First-principles data

Formula	Space group	System	Functional	Remark	Result	expt.
Ni2Cu3	C2/m	-2.4% biaxial strain in the (001) plane	GGA-PBE	doubtful	average DOS within approximately ±0.2 eV of the Fermi level 0.731 states/eV per atom	-
Ba2TiRuO6	P4/mmm	+1.5% biaxial strain in the (100) plane	rSCAN	-	average DOS within approximately ±0.2 eV of the Fermi level 0.143 states/eV per atom; spin polarization near the Fermi level -75.12 %	-
rocksalt scandium mononitride	Fm-3m, no. 225	under biaxial strain of +2.4% in the (001) plane	GGA-PBEsol	-	average DOS within approximately ±0.2 eV of the Fermi level 0.028 states/eV per atom; E_strained − E_unstrained 17.14 meV/atom; mean in-plane stress (negative in compression) 9.886 GPa	-
fcc copper	-	-	LDA	-	average DOS within approximately ±0.2 eV of the Fermi level 0.278 states/eV per atom; mean Fermi speed 11.46 10⁵ m/s; VRH shear modulus G 65.78 GPa; isotropic Young's modulus in the Voigt–Reuss–Hill (VRH) scheme 178.3 GPa; elastic modulus C11 239.8 GPa; elastic modulus C12 188.5 GPa	shear modulus = 45 GPa (291 K), Young's modulus = 129.8 GPa (fcc), C11 = 168.4 GPa (cubic, single crystal, 298 K), C12 = 121.4 GPa (fcc)
NbTaC2	P-6m2, no. 187	+1% uniaxial strain parallel to [11-20]	GGA-PBEsol	-	average DOS within approximately ±0.2 eV of the Fermi level 0.438 states/eV per atom; mean Fermi speed 6.062 10⁵ m/s; tension-positive uniaxial stress -0.477 GPa	-
Co3LuB2	P6/mmm, no. 191	-	GGA-PBEsol	-	average DOS within approximately ±0.2 eV of the Fermi level 0.514 states/eV per atom	-
ZrHfSiGe	Pm, no. 6	biaxially strained by +2% in the (001) plane, cell otherwise fixed	LAK	-	average DOS within approximately ±0.2 eV of the Fermi level 0.301 states/eV per atom	-
Pb2Os3La	P6/mmm, no. 191	under an applied pressure of 3 GPa	TPSS	-	average DOS within approximately ±0.2 eV of the Fermi level 1.218 states/eV per atom	-
NbWCaKO6	F-43m, no. 216	under an applied pressure of 5 GPa	LAK	-	average DOS within approximately ±0.2 eV of the Fermi level 0.233 states/eV per atom	-
AlCoRuNb	P4mm, no. 99	under biaxial strain of -2.4% in the (001) plane	GGA-PBE	-	average DOS within approximately ±0.2 eV of the Fermi level 0.884 states/eV per atom; mean Fermi speed 2.633 10⁵ m/s; mean in-plane stress (negative in compression) -5.158 GPa	-
BiHg2I	P3m1, no. 156	-	WC	-	average DOS within approximately ±0.2 eV of the Fermi level 0.419 states/eV per atom; mean Fermi speed 6.294 10⁵ m/s	-
Bi2ZrZn4As2	P4/mmm, no. 123	-	rev-vdW-DF2	-	average DOS within approximately ±0.2 eV of the Fermi level 0.406 states/eV per atom	-
D022 TaAl3	I4/mmm	+2% uniaxial strain along [110]	LDA	-	average DOS within approximately ±0.2 eV of the Fermi level 0.150 states/eV per atom; mean Fermi speed 3.391 10⁵ m/s; E_strained − E_unstrained 5.887 meV/atom; tension-positive uniaxial stress 5.959 GPa	-
V3TaN4	R-3m, no. 166	under an applied pressure of 1.5 GPa	LDA	-	average DOS within approximately ±0.2 eV of the Fermi level 0.776 states/eV per atom	-
MoW	Cmmm, no. 65	under biaxial strain of -2.4% in the (001) plane	WC	-	average DOS within approximately ±0.2 eV of the Fermi level 0.551 states/eV per atom; E_strained − E_unstrained 29.86 meV/atom; mean in-plane stress (negative in compression) -13.14 GPa	-
AgNi2Mn3P3	Amm2, no. 38	-	LDA	-	average DOS within approximately ±0.2 eV of the Fermi level 0.633 states/eV per atom; spin polarization near the Fermi level -38.41 %; maximum local spin moment 2.087 Bohr magnetons	-
SnNbSr2O6	P4/mmm, no. 123	-	GGA-PBEsol	-	average DOS within approximately ±0.2 eV of the Fermi level 0.326 states/eV per atom	-
MAX-phase GaTi2C	-	-	GGA-PBE	-	average DOS within approximately ±0.2 eV of the Fermi level 0.344 states/eV per atom	-
Sn5Ge3	P-43m, no. 215	-	GGA-PBEsol	-	average DOS within approximately ±0.2 eV of the Fermi level 0.060 states/eV per atom	-
cupric chloride	P4/mmm, no. 123	-	LDA	doubtful	average DOS within approximately ±0.2 eV of the Fermi level 0.598 states/eV per atom	-
HgPbSe2	R-3m, no. 166	-	GGA-PBE	doubtful	average DOS within approximately ±0.2 eV of the Fermi level 0.166 states/eV per atom	-
Ti4AlC2Sn	P-6m2, no. 187	shear strain of +6.75% between the [11-20] and [0001] directions	LAK	-	average DOS within approximately ±0.2 eV of the Fermi level 0.327 states/eV per atom	-
Ni3Pd3FeMn	P-4m2, no. 115	-	GGA-PBEsol	-	average DOS within approximately ±0.2 eV of the Fermi level 0.684 states/eV per atom; spin polarization near the Fermi level -53.61 %; maximum local spin moment 3.539 Bohr magnetons	-
SnGe6Pb	P3m1, no. 156	under biaxial strain of +1.5% in the (0001) plane	LDA	-	average DOS within approximately ±0.2 eV of the Fermi level 0.115 states/eV per atom; mean in-plane stress (negative in compression) 1.765 GPa	-